Simulation summary

Task: estimate the PET-OMat-S (machine-learned potential) result for BaZn2P2 [P-3m1] (remark: without LO-TO splitting).
Answer: highest zone-center phonon frequency 284 cm-1

Task: estimate the vdW-DF result for AuNaTe [P6₃/mmc] (+1% [0001] uniaxial strain, lateral dimensions fixed) (remark: without LO-TO splitting).
Answer: highest zone-center phonon frequency 162 cm-1